First-principles data

With PBEsol on r2SCAN geometries, we obtain for interstitial Cu in amorphous Ga₂O₃ (q = +1, midgap Fermi level, mean over the most stable site in each supercell) (remark: not checked against measurements; a learned potential made the glass; the glass settled further in some cells) a solution energy relative to bulk Cu of -0.26 eV and a solution energy relative to a free copper atom of -4.33 eV.

With transition-state theory on r2SCAN+rVV10, we obtain for MoO2Cl2 adsorbed on a full inhibitor layer of acetylacetone (enol) (bound by Hacac + OH* → C5H7O2* + H2O; 3.3 per nm²) on a-HfO₂ with a surface OH coverage of 6.7 per nm² (1.19 nm² periodic slab, gas held at 10 Pa) (remark: not checked against measurements; one patch of a glass that a learned potential made; with estimated vibrations) a common logarithm of the fraction of sites occupied by the intact molecule at equilibrium at 400 °C, disregarding reactions of -8.4.

With rev-vdW-DF2, we obtain for the AlH₃/Rh(111) adsorption system (remark: this method missed its lab check on binding energies) a harmonic-oscillator adsorption free energy at 10 Pa, 200 °C of -2.56 eV, a harmonic-oscillator adsorption free energy at 10 Pa, 300 °C of -2.33 eV and a harmonic-oscillator adsorption free energy at 10 Pa, 400 °C of -2.10 eV.

Calculations on the reaction HCOOH → CHO2* + H* (by C-H scission) on bare (111) face of copper (0.88 nm² periodic slab, gas held at 10 Pa) with transition-state theory on r2SCAN+rVV10 (remark: this method missed its lab check on sticking probabilities; with estimated vibrations) yield a base-10 logarithm of the Arrhenius A factor for reaction from the adsorbed precursor state in s⁻¹ at 250 °C of 12.9 and a lg(k/s⁻¹) for the reaction starting from the adsorbed state, 250 °C of 4.1.

With r²SCAN, we obtain for an O atom (bonded to 3 Ga; 2.83 Å from the defect) at an O vacancy (charge 0; the missing O was bonded to 3 Ga; nearest metals Ga at 1.6 Å, Ga at 1.6 Å, Ga at 2.3 Å, Ga at 3.3 Å and Ga at 3.7 Å) in gallium zinc oxide (amorphous, 5 Ga per 1 Zn) (remark: such values missed their lab check; a learned potential made the glass) an oxygen-17 quadrupolar coupling C_Q of 5.53 MHz and an electric field gradient asymmetry parameter of 0.33.

Calculations on the etch step (*Ge)(*Si)(*SiH)SiF + HF(g) + H2O(g) → (*Ge)(*SiH)SiF2 + *SiH + H2O(g) (HF breaking the Si-Si back bond, with H2O as the proton's relay; Ge in place of one of the site's Si neighbours) on Si(100)-(2×1):H with one H on each dimer atom (in-plane supercell area: 1.18 nm2) with r2SCAN+rVV10 (remark: not checked against measurements) yield a total binding energy of the two co-adsorbed molecules before reaction (negative if bound) of -0.88 eV, a ΔE_rxn (separated reactants → separated products) of -0.90 eV, a ΔE from separated reactants to adsorbed products, prior to desorption of -1.25 eV and a desorption energy (E_des) of the gas-phase product of 0.35 eV.

Calculations on WCp2H2 adsorbed on α-cristobalite SiO2(101) with 4.9 single silanols per nm² (adsorbed without dissociation, 0.61/nm²) with RPBE-D3//r2SCAN+rVV10 (remark: the same calculation in r2SCAN+rVV10 missed its lab check) yield an Ead (negative values indicate attraction to the surface) of -1.07 eV.

With transition-state theory on ωB97M(2)//PBE0-D3(BJ) with Lindemann falloff, we obtain for the gas-phase reaction CH3CH(CH3)NH2 → CH3CHCH2 + NH3 (remark: the same calculation in ωB97M-V missed its lab check on main-group rates) a base-10 logarithm of the reaction rate constant in s⁻¹ at 300 °C in N₂ at 100 Pa of -12.9.